Computed values

According to r²SCAN, the (100) surface of KTlZrF8 (No. 15) has an ionisation energy of 9.63 eV.
At the r²SCAN level, the (001) surface of NaLiO (No. 129) shows an ionisation energy of 2.61 eV.
According to r²SCAN, the (010) surface of ZnAl2SiN4 (No. 7) has an ionisation energy of 5.40 eV.
At the r²SCAN level, the (100) surface of CaGa2O4 (No. 14) shows an ionisation energy of 6.05 eV.